Relaxed structures from a DFT study of these cases:
- C on O's site with added H near the interface of amorphous Al2O3 on bixbyite In2O3(001)
- C on O's site near the interface of amorphous Al2O3 on bixbyite In2O3(001)

They can include metastable forms and reference structures, such as a clean host or a free molecule. Learned potentials proposed many of the starting structures, and made any amorphous part.

A periodic cell (Al44CHIn48O137, charge -1), relaxed in r2SCAN:
231
Lattice="10.1571 0 0 0 10.1571 0 0 0 26.5713" pbc="T T T"
O 6.568 4.031 0.116
O 1.948 4.551 0.183
O 3.848 9.406 0.32
In 2.615 7.723 0.916
In 0.081 4.947 1.013
In 7.871 2.675 1.139
In 7.564 7.711 1.129
In 0.184 9.791 1.063
In 5.245 0.535 1.244
In 2.7 2.812 1.158
In 5.266 5.398 1.155
O 9.295 1.212 2.093
O 1.162 6.411 2.126
O 6.282 9.071 2.119
O 4.187 4.006 2.215
O 3.962 6.765 2.282
O 1.695 9.133 2.404
O 3.631 1.325 2.517
O 8.749 4.127 2.472
O 6.73 6.291 2.486
O 9.041 8.625 2.46
O 6.479 1.711 2.621
O 1.365 3.611 2.628
In 7.806 0.099 3.316
In 2.633 5.221 3.29
In 0.462 7.74 3.64
In 5.487 7.723 3.636
In 4.895 2.662 3.743
In 9.974 2.666 3.662
In 2.645 0.14 3.964
In 7.769 5.21 4.027
O 3.987 8.705 4.726
O 1.34 1.696 4.812
O 6.428 3.661 4.814
O 9.086 6.791 4.783
O 6.769 9.168 4.835
O 8.73 1.258 4.854
O 3.643 4.128 4.889
O 1.719 6.341 4.86
O 9.196 4.019 5.242
O 6.304 6.423 5.212
O 1.238 9.1 5.194
O 4.087 1.318 5.256
In 0.147 0.489 6.21
In 2.681 2.695 6.213
In 7.769 2.688 6.218
In 5.214 4.884 6.226
In 0.144 5.572 6.207
In 2.663 7.769 6.198
In 7.743 7.766 6.192
In 5.222 9.955 6.188
O 6.327 1.357 7.177
O 1.267 4.041 7.184
O 4.098 6.436 7.175
O 9.17 9.113 7.15
O 8.721 6.353 7.534
O 3.642 9.2 7.517
O 1.719 1.275 7.56
O 9.114 1.723 7.627
O 6.798 4.123 7.551
O 1.33 6.804 7.62
O 6.408 8.745 7.604
O 4.026 3.655 7.659
In 7.744 0.168 8.393
In 2.688 5.247 8.419
In 0.501 2.706 8.748
In 4.868 7.791 8.737
In 9.947 7.786 8.74
In 5.582 2.715 8.786
In 2.698 0.173 9.089
In 7.77 5.251 9.094
O 9.12 3.665 9.85
O 6.423 6.843 9.834
O 1.348 8.763 9.815
O 4.034 1.739 9.922
O 3.656 6.383 9.948
O 8.718 9.223 9.91
O 6.805 1.292 9.955
O 1.72 4.143 9.959
O 1.266 1.383 10.324
O 6.374 4.081 10.313
O 9.194 6.448 10.305
O 4.13 9.168 10.291
In 2.702 2.71 11.319
In 7.801 2.719 11.297
In 0.138 4.904 11.285
In 5.289 5.651 11.329
In 2.718 7.83 11.27
In 7.702 7.817 11.284
In 0.131 10.006 11.254
In 5.21 0.544 11.362
O 4.172 4.057 12.178
O 1.248 6.458 12.316
O 6.286 9.166 12.31
O 9.234 1.377 12.396
O 1.718 9.231 12.518
O 8.753 4.134 12.61
O 6.846 6.401 12.625
O 9.102 8.751 12.576
O 6.462 1.819 12.683
O 1.384 3.695 12.703
O 4.053 6.893 12.692
O 3.638 1.382 12.817
In 2.743 5.306 13.331
In 7.76 0.124 13.449
In 0.433 7.843 13.756
In 4.96 2.798 13.861
In 10.043 2.792 13.926
In 7.892 5.37 14.146
In 2.535 0.101 14.197
In 5.44 7.906 14.165
O 3.813 4.372 14.805
O 7.236 8.929 14.928
O 9.165 6.908 15.044
O 0.711 9.423 15.048
O 6.742 3.591 15.102
O 8.682 1.306 15.22
O 1.273 1.742 15.193
O 9.544 4.389 15.182
O 5.674 1.285 15.296
O 6.156 6.155 15.273
O 1.767 6.545 15.251
C 3.854 8.961 15.36
Al 7.171 2.011 15.839
Al 0.394 5.561 16.037
Al 10.015 0.375 16.112
Al 8.243 8.105 16.078
Al 6.143 4.784 16.337
Al 2.754 7.685 16.296
Al 4.637 0.296 16.352
Al 3.283 4.832 16.402
O 1.649 4.196 16.497
Al 1.843 2.361 16.846
O 3.532 1.645 16.993
O 9.299 9.15 17.075
O 4.734 4.057 17.158
H 1.714 9.56 17.255
O 7.561 4.754 17.38
O 3.385 6.337 17.374
O 7.38 7.412 17.434
O 10.057 6.54 17.476
O 0.641 1.163 17.562
O 7.351 1.986 17.6
O 5.727 9.825 17.584
O 1.819 8.679 17.653
Al 8.453 6.072 18.177
Al 4.036 2.963 18.453
Al 7.986 3.418 18.493
Al 6.104 8.17 18.516
O 2.205 3.001 18.611
Al 10.059 8.134 18.568
Al 6.553 0.728 18.765
O 9.495 4.267 18.887
Al 4.137 6.28 19.12
O 4.218 8.134 19.052
O 5.94 6.399 19.172
Al 0.768 0.878 19.338
Al 2.656 8.795 19.34
O 4.989 1.715 19.424
Al 0.921 3.797 19.577
O 4.183 4.462 19.594
O 8.87 7.081 19.602
O 6.935 9.295 19.601
O 2.457 0.339 19.71
O 6.799 3.751 19.691
O 9.839 9.646 19.653
O 1.458 7.633 19.897
O 7.664 1.372 20.095
O 0.237 2.261 20.273
Al 5.98 5.132 20.454
O 1.786 4.92 20.645
Al 8.279 9.841 20.683
Al 3.903 1.045 20.789
Al 6.427 2.492 20.932
O 4.105 6.323 21.063
Al 1.372 6.528 21.294
Al 8.431 6.837 21.289
Al 3.559 4.347 21.421
O 3.041 2.48 21.5
O 7.194 5.689 21.648
Al 9.277 2.308 21.684
O 3.664 9.463 21.714
O 5.487 1.187 21.791
O 5.387 3.952 21.758
O 7.846 8.423 21.87
O 9.923 6.202 22.006
O 9.142 0.562 22.079
O 7.726 2.972 22.093
Al 3.955 7.693 22.157
O 0.209 3.411 22.61
O 2.264 7.372 22.636
Al 1.918 2.832 22.928
O 1.469 0.938 22.959
Al 6.851 4.252 23.031
O 2.841 4.457 23.111
Al 2.897 10.108 23.174
Al 10.144 0.055 23.422
Al 9.928 4.999 23.365
Al 6.887 8.318 23.376
Al 5.678 1.178 23.521
O 5.169 7.731 23.452
O 0.071 8.539 23.942
O 6.839 10.018 24.038
O 4.054 0.869 24.126
O 8.383 4.697 24.102
O 6.069 5.388 24.144
O 6.117 2.73 24.167
O 7.9 7.371 24.441
Al 1.702 7.617 24.422
O 0.845 5.861 24.501
O 2.475 9.257 24.606
O 1.698 3.003 24.709
O 9.465 1.011 24.811
Al 4.824 6.362 24.886
Al 2.42 4.794 25.004
Al 7.458 5.766 25.244
O 3.111 6.748 25.255
Al 7.895 0.333 25.403
Al 9.418 7.747 25.389
Al 0.449 2.183 25.607
Al 5.321 3.233 25.64
O 4.212 4.614 25.619
Al 3.182 0.4 25.731
O 6.015 6.759 26.266
O 0.852 8.035 26.312
O 8.582 9.12 26.317
O 4.222 1.956 26.426
O 6.913 1.177 26.528
O 8.774 6.311 26.518
O 1.567 1.078 26.55
O 9.578 3.183 26.563

A periodic cell (Al44CHIn48O137, charge -1), relaxed in r2SCAN:
231
Lattice="10.1571 0 0 0 10.1571 0 0 0 26.5713" pbc="T T T"
O 6.582 4.01 0.124
O 1.969 4.516 0.176
O 3.879 9.4 0.319
In 2.65 7.708 0.9
In 0.107 4.928 1.007
In 7.894 2.661 1.134
In 7.592 7.703 1.122
In 0.211 9.78 1.058
In 5.272 0.528 1.24
In 2.72 2.792 1.163
In 5.292 5.386 1.157
O 9.319 1.202 2.089
O 1.187 6.4 2.112
O 6.309 9.063 2.109
O 4.204 3.998 2.211
O 3.988 6.754 2.28
O 9.064 8.619 2.449
O 1.721 9.12 2.392
O 3.651 1.315 2.513
O 8.767 4.121 2.463
O 6.753 6.287 2.479
O 6.498 1.705 2.617
O 1.381 3.604 2.625
In 7.827 0.094 3.308
In 2.65 5.217 3.282
In 0.482 7.731 3.626
In 5.501 7.723 3.625
In 4.911 2.657 3.738
In 9.986 2.665 3.657
In 2.654 0.137 3.956
In 7.783 5.209 4.019
O 3.997 8.705 4.714
O 8.738 1.264 4.847
O 1.35 1.696 4.804
O 6.438 3.666 4.805
O 1.729 6.339 4.85
O 9.096 6.793 4.771
O 6.778 9.172 4.821
O 3.653 4.128 4.883
O 4.091 1.322 5.248
O 9.205 4.022 5.235
O 6.312 6.425 5.203
O 1.243 9.101 5.18
In 0.152 0.494 6.2
In 2.686 2.701 6.204
In 7.773 2.695 6.209
In 5.218 4.892 6.219
In 0.149 5.58 6.199
In 2.665 7.772 6.186
In 7.747 7.772 6.179
In 5.227 9.959 6.172
O 9.169 9.123 7.127
O 6.324 1.368 7.161
O 1.269 4.05 7.179
O 4.097 6.441 7.167
O 1.715 1.29 7.546
O 6.8 4.131 7.544
O 8.721 6.359 7.522
O 3.637 9.212 7.496
O 9.114 1.737 7.619
O 1.329 6.811 7.611
O 6.405 8.753 7.585
O 4.026 3.666 7.652
In 7.734 0.184 8.374
In 2.686 5.255 8.415
In 0.491 2.728 8.738
In 4.858 7.806 8.718
In 9.938 7.796 8.725
In 5.581 2.727 8.779
In 2.691 0.188 9.068
In 7.761 5.267 9.085
O 6.406 6.851 9.803
O 1.334 8.785 9.788
O 6.802 1.315 9.943
O 4.018 1.762 9.912
O 9.11 3.683 9.86
O 3.644 6.397 9.944
O 8.703 9.233 9.87
O 1.709 4.161 9.961
O 1.255 1.407 10.299
O 6.365 4.098 10.309
O 9.18 6.464 10.299
O 4.115 9.185 10.264
In 2.704 7.855 11.248
In 0.105 10.049 11.212
In 5.191 0.569 11.339
In 2.677 2.717 11.319
In 7.792 2.754 11.305
In 0.119 4.918 11.286
In 5.273 5.668 11.319
In 7.661 7.838 11.257
O 4.149 4.075 12.18
O 1.227 6.476 12.304
O 6.248 9.186 12.271
O 9.223 1.425 12.381
O 9.052 8.822 12.498
O 1.7 9.26 12.473
O 6.828 6.398 12.586
O 6.435 1.857 12.66
O 1.355 3.704 12.713
O 8.772 4.158 12.668
O 4.022 6.912 12.691
O 3.613 1.393 12.808
In 2.714 5.316 13.299
In 7.732 0.169 13.401
In 0.358 7.897 13.663
In 4.919 2.819 13.85
In 10.032 2.808 13.979
In 7.89 5.404 14.146
In 2.499 0.098 14.193
In 5.37 7.936 14.174
O 3.702 4.381 14.818
O 9.012 7.038 14.85
O 7.116 9.041 14.883
O 0.631 9.474 14.94
O 6.715 3.613 15.077
O 5.668 1.324 15.249
O 8.69 1.317 15.216
O 1.309 1.765 15.214
O 6.125 6.162 15.246
O 1.759 6.717 15.249
O 9.416 4.279 15.383
C 3.816 8.995 15.399
H 0.869 6.525 15.599
Al 7.175 2.031 15.797
Al 8.156 8.165 15.955
Al 10.044 0.36 16.126
Al 4.62 0.358 16.303
Al 6.118 4.786 16.294
Al 3.229 4.859 16.423
Al 2.675 7.822 16.441
O 1.624 4.163 16.651
Al 1.885 2.286 16.888
Al 10.097 4.822 16.901
O 3.587 1.698 16.97
O 9.219 9.146 16.996
O 4.724 4.095 17.138
O 7.106 7.648 17.287
O 7.531 4.833 17.409
O 3.39 6.35 17.374
O 9.718 6.482 17.435
O 0.605 1.194 17.574
O 7.322 2.064 17.567
O 5.675 9.989 17.593
O 1.629 8.516 17.726
Al 7.851 6.384 18.244
Al 4.104 2.966 18.43
Al 10.036 8.118 18.369
Al 8.014 3.444 18.46
O 9.758 3.943 18.485
Al 5.954 8.4 18.45
O 2.319 2.901 18.663
Al 6.58 0.824 18.759
O 4.218 8.135 18.988
Al 4.209 6.282 19.081
O 6.09 6.413 19.125
Al 2.572 8.722 19.241
Al 0.789 0.79 19.309
O 5.06 1.777 19.446
Al 1.053 3.649 19.605
O 4.262 4.474 19.583
O 8.778 7.107 19.581
O 6.893 9.368 19.586
O 9.834 9.575 19.599
O 2.489 0.274 19.703
O 6.953 3.84 19.751
O 7.736 1.413 20.065
O 1.61 7.544 20.06
O 0.281 2.192 20.291
Al 6 5.185 20.525
Al 8.3 9.816 20.643
O 1.839 4.835 20.658
Al 3.941 0.993 20.769
Al 6.478 2.509 20.932
O 4.312 6.332 21.03
Al 8.473 6.838 21.297
Al 3.616 4.263 21.416
Al 1.446 6.443 21.37
O 3.084 2.432 21.491
Al 9.304 2.257 21.689
O 7.233 5.702 21.704
O 3.737 9.45 21.741
O 5.543 1.177 21.773
O 5.435 3.925 21.757
O 7.856 8.42 21.852
O 9.957 6.151 21.999
O 9.172 0.513 22.058
O 7.769 2.946 22.119
Al 4.02 7.681 22.141
O 0.239 3.374 22.606
O 2.377 7.274 22.692
O 1.503 0.908 22.948
Al 1.949 2.791 22.921
Al 6.896 4.223 23.063
O 2.887 4.412 23.093
Al 2.943 10.092 23.174
Al 0.024 0.017 23.404
Al 9.957 4.959 23.374
Al 6.917 8.305 23.37
Al 5.711 1.164 23.506
O 5.207 7.711 23.469
O 0.121 8.499 23.919
O 6.868 10.005 24.032
O 4.087 0.87 24.123
O 8.419 4.673 24.125
O 6.149 2.714 24.168
O 6.102 5.365 24.158
O 7.939 7.359 24.428
Al 1.758 7.593 24.441
O 0.902 5.815 24.489
O 2.511 9.246 24.605
O 1.729 2.973 24.7
O 9.499 0.985 24.789
Al 4.855 6.355 24.889
Al 2.449 4.752 25.004
Al 7.49 5.763 25.246
O 3.152 6.751 25.317
Al 7.925 0.322 25.393
Al 9.453 7.74 25.38
Al 0.475 2.159 25.599
Al 5.344 3.217 25.637
O 4.232 4.595 25.602
Al 3.214 0.392 25.728
O 6.053 6.744 26.267
O 0.881 8.018 26.297
O 8.615 9.11 26.305
O 4.245 1.944 26.426
O 1.592 1.061 26.547
O 6.944 1.161 26.523
O 8.807 6.303 26.511
O 9.602 3.161 26.552

A periodic cell (Al44CHIn48O137, charge +5), relaxed in r2SCAN:
231
Lattice="10.1571 0 0 0 10.1571 0 0 0 26.5713" pbc="T T T"
O 8.804 6.372 0.005
O 6.553 4.133 0.068
O 3.9 9.498 0.342
O 1.99 4.534 0.354
In 2.696 7.815 0.986
In 7.897 2.747 1.11
In 0.095 5.004 1.114
In 0.224 9.864 1.079
In 5.31 0.6 1.245
In 7.619 7.789 1.168
In 2.723 2.792 1.278
In 5.364 5.468 1.283
O 9.325 1.284 2.073
O 1.22 6.477 2.148
O 6.323 9.133 2.138
O 4.236 4.05 2.23
O 4.021 6.82 2.357
O 1.734 9.205 2.417
O 8.757 4.164 2.484
O 6.809 6.371 2.537
O 9.091 8.699 2.475
O 3.693 1.351 2.552
O 6.529 1.782 2.606
O 1.396 3.656 2.719
In 7.837 0.159 3.303
In 2.677 5.273 3.303
In 0.493 7.793 3.642
In 9.989 2.695 3.667
In 5.53 7.789 3.66
In 4.945 2.697 3.752
In 2.68 0.179 3.983
In 7.805 5.247 4.05
O 1.36 1.718 4.83
O 6.457 3.704 4.823
O 9.125 6.829 4.794
O 4.022 8.752 4.768
O 8.756 1.285 4.86
O 3.674 4.17 4.908
O 1.752 6.374 4.885
O 6.81 9.225 4.851
O 6.329 6.467 5.242
O 1.27 9.125 5.211
O 4.117 1.366 5.283
O 9.22 4.046 5.26
In 0.165 0.509 6.178
In 2.695 2.733 6.181
In 7.791 2.709 6.181
In 5.23 4.925 6.202
In 0.18 5.603 6.171
In 2.688 7.798 6.181
In 7.771 7.8 6.164
In 5.244 9.984 6.165
O 6.349 1.37 7.177
O 1.278 4.077 7.199
O 4.117 6.457 7.214
O 9.206 9.135 7.159
O 6.799 4.125 7.538
O 8.761 6.383 7.54
O 1.726 1.306 7.575
O 9.109 1.738 7.633
O 6.431 8.763 7.616
O 3.66 9.221 7.555
O 4.016 3.683 7.684
O 1.372 6.845 7.651
In 7.768 0.17 8.325
In 2.693 5.274 8.374
In 0.5 2.725 8.677
In 5.574 2.692 8.687
In 4.876 7.821 8.689
In 9.975 7.805 8.685
In 7.802 5.236 9
In 2.689 0.183 9.053
O 9.142 3.685 9.834
O 6.422 6.823 9.8
O 4.051 1.735 9.93
O 1.336 8.777 9.912
O 8.711 9.22 9.897
O 6.81 1.232 9.96
O 1.739 4.189 9.979
O 3.627 6.398 10.009
O 1.255 1.402 10.338
O 6.379 4.021 10.26
O 9.211 6.468 10.32
O 4.107 9.161 10.347
In 5.249 5.561 11.101
In 2.69 2.726 11.207
In 7.795 2.691 11.174
In 0.157 4.928 11.209
In 7.729 7.78 11.165
In 0.083 10.031 11.181
In 5.245 0.516 11.261
In 2.692 7.865 11.282
O 4.165 4.08 12.182
O 9.183 1.361 12.348
O 1.258 6.452 12.403
O 6.239 9.082 12.376
O 8.787 4.088 12.541
O 6.784 6.196 12.515
O 8.987 8.801 12.565
O 6.439 1.807 12.678
O 1.431 3.654 12.734
O 1.579 9.277 12.708
O 3.658 1.41 12.815
O 3.957 6.979 12.818
In 2.761 5.263 13.27
In 7.695 0.142 13.36
In 4.916 2.838 13.743
In 10 2.757 13.73
In 0.317 7.864 13.67
In 5.716 7.472 13.77
In 2.548 0.332 14.135
In 7.83 5.114 14.06
O 8.963 6.75 14.538
O 3.803 4.598 14.906
O 0.932 1.401 15.035
O 6.458 3.549 15.084
O 7 8.805 15.059
O 8.401 1.143 15.184
C 3.128 8.64 15.228
O 9.119 3.848 15.31
O 5.633 1.056 15.361
O 6.319 6.205 15.388
O 2.267 7.705 15.447
O 9.829 8.983 15.546
O 4.322 8.455 15.648
Al 8.421 7.891 15.734
Al 7.042 2.035 15.811
Al 9.859 0.499 15.946
Al 5.72 9.594 15.967
O 3.191 1.42 16.067
H 4.151 1.457 16.205
O 1.519 3.814 16.218
Al 6.003 4.774 16.334
Al 3.11 4.577 16.511
Al 10.057 4.524 16.607
Al 1.732 2.107 16.766
O 0.171 6.204 16.801
Al 1.613 7.061 17.049
O 4.657 3.918 17.192
O 7.478 4.873 17.402
O 0.422 1.067 17.502
O 8.268 7.8 17.489
O 7.158 2.033 17.563
O 2.825 5.927 17.648
O 5.869 9.598 17.663
O 1.151 8.348 18.144
O 9.688 3.821 18.249
O 2.345 2.862 18.376
Al 7.748 6.336 18.388
Al 7.908 3.401 18.462
Al 4.105 3.123 18.686
Al 9.617 8.119 18.694
Al 6.416 0.776 18.821
O 3.882 8.028 18.907
Al 5.595 8.314 18.967
O 6.198 6.644 19.107
Al 0.539 0.746 19.317
O 4.818 1.62 19.296
Al 0.981 3.629 19.38
Al 3.175 6.141 19.539
Al 2.388 8.72 19.482
O 9.445 9.623 19.595
O 2.204 0.268 19.734
O 6.784 3.916 19.687
O 4.18 4.523 19.736
O 8.951 6.778 19.654
O 7.609 1.472 20.004
O 6.494 9.453 19.954
O 0.199 2.249 20.2
O 1.738 4.965 20.166
O 1.976 7.316 20.4
Al 5.904 5.388 20.566
Al 3.954 0.975 20.85
Al 8.053 9.9 20.855
Al 6.534 2.637 21.001
O 4.382 6.451 21.063
O 3.091 2.432 21.504
Al 3.756 4.105 21.508
Al 8.579 6.772 21.456
Al 9.332 2.324 21.726
O 7.24 5.724 21.688
O 3.675 9.519 21.728
O 5.551 1.296 21.751
O 5.472 3.994 21.811
Al 1.617 6.146 21.774
O 7.9 8.384 21.883
O 9.134 0.586 22.062
O 7.816 3.051 22.099
O 10.037 6.087 22.156
Al 4.007 7.745 22.243
O 0.203 3.424 22.606
O 2.531 4.678 22.6
O 1.466 0.99 22.934
Al 1.859 2.853 22.9
O 2.438 7.338 22.911
Al 6.93 4.286 23.15
Al 2.901 0.007 23.221
Al 6.931 8.321 23.448
Al 10.156 0.082 23.457
Al 5.725 1.221 23.528
O 5.207 7.813 23.524
Al 9.965 4.941 23.567
O 0.112 8.57 23.957
O 6.913 10.072 23.996
O 4.082 0.961 24.089
O 6.154 2.791 24.144
O 8.401 4.68 24.22
O 6.116 5.477 24.16
O 7.957 7.37 24.471
O 1.728 3.182 24.65
O 0.921 5.859 24.617
Al 1.764 7.724 24.611
O 2.491 9.378 24.675
O 9.513 1.103 24.798
Al 4.835 6.401 24.949
O 4.142 4.622 25.332
Al 2.374 4.915 25.282
Al 7.942 0.411 25.407
Al 7.456 5.785 25.359
Al 9.438 7.806 25.436
O 3.145 6.837 25.507
Al 0.507 2.286 25.62
Al 5.3 3.301 25.61
Al 3.238 0.508 25.774
O 6.024 6.782 26.319
O 0.883 8.098 26.332
O 8.61 9.197 26.319
O 4.241 2.038 26.428
O 1.616 1.192 26.549
O 6.93 1.271 26.487
O 9.617 3.292 26.548

A periodic cell (Al44CHIn48O137, charge +5), relaxed in r2SCAN:
231
Lattice="10.1571 0 0 0 10.1571 0 0 0 26.5713" pbc="T T T"
O 8.812 6.364 0
O 6.564 4.125 0.067
O 3.906 9.492 0.342
O 2.001 4.539 0.353
In 2.702 7.807 0.977
In 7.906 2.74 1.101
In 0.101 5.001 1.101
In 0.232 9.855 1.07
In 5.319 0.593 1.238
In 7.623 7.778 1.159
In 2.731 2.788 1.269
In 5.364 5.457 1.267
O 9.331 1.272 2.066
O 6.326 9.122 2.131
O 4.242 4.042 2.231
O 1.223 6.467 2.151
O 4.023 6.809 2.348
O 1.738 9.193 2.415
O 3.699 1.342 2.548
O 8.767 4.154 2.477
O 6.81 6.359 2.53
O 9.095 8.688 2.473
O 6.536 1.773 2.603
O 1.408 3.644 2.717
In 7.84 0.145 3.289
In 2.681 5.263 3.295
In 0.496 7.783 3.638
In 5.529 7.775 3.645
In 4.948 2.684 3.744
In 9.995 2.681 3.652
In 2.685 0.163 3.974
In 7.806 5.231 4.036
O 8.759 1.268 4.847
O 1.361 1.7 4.819
O 6.458 3.693 4.816
O 9.128 6.808 4.787
O 4.021 8.727 4.767
O 6.809 9.208 4.838
O 3.677 4.16 4.91
O 1.759 6.358 4.89
O 6.321 6.452 5.237
O 1.276 9.107 5.212
O 4.116 1.349 5.277
O 9.225 4.028 5.25
In 7.767 7.781 6.142
In 5.243 9.961 6.148
In 0.164 0.492 6.162
In 2.694 2.719 6.166
In 7.794 2.69 6.162
In 5.232 4.909 6.201
In 0.187 5.58 6.16
In 2.688 7.779 6.188
O 6.351 1.346 7.148
O 9.198 9.114 7.132
O 1.279 4.057 7.197
O 4.119 6.432 7.252
O 6.801 4.099 7.526
O 8.76 6.355 7.524
O 1.724 1.293 7.56
O 9.11 1.718 7.619
O 6.431 8.738 7.604
O 3.665 9.201 7.554
O 4.017 3.659 7.684
O 1.376 6.818 7.668
In 7.765 0.151 8.302
In 2.694 5.241 8.382
In 0.498 2.701 8.668
In 5.578 2.654 8.664
In 4.892 7.809 8.694
In 9.942 7.78 8.661
In 2.685 0.179 9.033
In 7.819 5.199 8.984
O 9.143 3.649 9.832
O 6.429 6.777 9.786
O 1.288 8.787 9.846
O 6.799 1.207 9.925
O 4.045 1.716 9.929
O 8.685 9.188 9.87
O 1.736 4.17 9.982
O 3.647 6.347 10.09
O 6.399 3.969 10.233
O 1.247 1.377 10.334
O 9.202 6.443 10.331
O 4.068 9.128 10.338
In 5.312 5.482 11.085
In 5.241 0.493 11.247
In 7.794 2.644 11.175
In 2.685 2.702 11.209
In 0.133 4.889 11.214
In 2.598 7.826 11.156
In 7.7 7.772 11.168
In 0.04 10.017 11.16
O 4.162 4.1 12.212
O 6.233 9.068 12.299
O 9.157 1.33 12.351
O 1.303 6.429 12.405
O 8.739 4.093 12.541
O 8.992 8.785 12.531
O 6.419 1.792 12.639
O 6.673 6.228 12.576
O 1.376 3.61 12.71
O 1.6 9.199 12.656
O 3.624 1.42 12.821
O 3.881 7.164 13.08
In 2.701 5.164 13.295
In 7.649 0.113 13.417
H 3.253 7.764 13.503
In 9.936 2.732 13.75
In 0.286 7.851 13.676
In 4.945 2.8 13.796
In 5.823 7.612 13.922
In 2.47 0.332 14.088
In 7.828 5.143 14.091
O 8.954 6.776 14.591
O 3.793 4.566 14.896
O 0.976 1.432 15.035
O 7.068 8.9 14.968
O 6.529 3.59 15.097
O 5.624 1.17 15.228
O 8.47 1.247 15.162
O 9.202 3.926 15.289
C 2.98 8.664 15.273
O 2.174 7.658 15.421
O 6.301 6.236 15.462
O 9.852 9.033 15.526
Al 8.385 8.004 15.721
Al 7.051 2.022 15.806
O 4.109 8.633 15.849
Al 9.888 0.541 15.954
Al 4.723 0.177 16.335
O 3.23 1.072 16.343
O 1.595 3.742 16.264
Al 6.063 4.779 16.378
Al 3.15 4.572 16.524
Al 10.127 4.482 16.636
Al 1.843 2.017 16.822
O 0.195 6.16 16.875
Al 1.622 7.035 17.078
O 4.695 3.92 17.19
O 7.536 4.876 17.421
O 0.442 1.071 17.52
O 8.291 7.853 17.482
O 7.181 2.043 17.558
O 2.867 5.929 17.648
O 5.678 9.781 17.658
O 1.183 8.357 18.139
O 9.732 3.788 18.271
O 2.397 2.841 18.426
Al 7.776 6.371 18.36
Al 7.947 3.404 18.476
Al 4.151 3.136 18.694
Al 9.643 8.139 18.686
Al 6.456 0.805 18.819
O 3.906 8.021 18.924
Al 5.615 8.354 18.859
O 6.208 6.667 19.058
Al 0.581 0.755 19.331
O 4.878 1.669 19.352
Al 1.027 3.618 19.4
Al 3.221 6.162 19.541
Al 2.411 8.723 19.484
O 8.967 6.799 19.642
O 9.507 9.627 19.617
O 2.252 0.275 19.738
O 6.804 3.917 19.684
O 4.22 4.545 19.728
O 6.617 9.429 19.832
O 7.649 1.487 20.01
O 0.243 2.245 20.229
O 1.786 4.958 20.186
O 1.993 7.316 20.394
Al 5.923 5.392 20.541
Al 8.095 9.9 20.838
Al 3.968 0.988 20.858
Al 6.541 2.635 20.996
O 4.397 6.443 21.077
Al 8.59 6.781 21.438
O 3.115 2.447 21.52
Al 3.767 4.132 21.506
Al 9.343 2.326 21.73
O 7.25 5.735 21.673
O 3.697 9.521 21.732
O 5.583 1.271 21.756
O 5.486 3.992 21.806
Al 1.633 6.147 21.768
O 7.907 8.393 21.877
O 9.148 0.588 22.07
O 7.827 3.056 22.096
O 10.049 6.092 22.145
Al 4.024 7.748 22.241
O 0.216 3.424 22.619
O 2.548 4.687 22.622
O 1.485 0.991 22.938
Al 1.878 2.858 22.903
O 2.45 7.344 22.906
Al 6.935 4.287 23.137
Al 2.917 0.004 23.222
Al 6.946 8.322 23.441
Al 0.016 0.081 23.456
Al 5.744 1.213 23.53
O 5.219 7.814 23.528
Al 9.97 4.948 23.556
O 0.124 8.567 23.957
O 6.928 10.066 24.003
O 4.102 0.95 24.095
O 6.164 2.787 24.143
O 8.407 4.682 24.212
O 6.122 5.474 24.154
O 7.968 7.368 24.468
O 0.925 5.86 24.616
Al 1.773 7.723 24.602
O 1.751 3.176 24.657
O 2.497 9.377 24.676
O 9.53 1.095 24.803
Al 4.846 6.405 24.943
Al 2.385 4.912 25.275
Al 7.465 5.782 25.348
Al 7.957 0.402 25.407
O 4.157 4.625 25.351
Al 9.45 7.798 25.43
O 3.154 6.836 25.499
Al 0.522 2.281 25.616
Al 5.311 3.297 25.605
Al 3.249 0.503 25.772
O 6.036 6.778 26.315
O 0.892 8.092 26.333
O 8.622 9.187 26.32
O 4.253 2.034 26.429
O 6.944 1.26 26.487
O 9.63 3.286 26.544
O 1.628 1.188 26.552
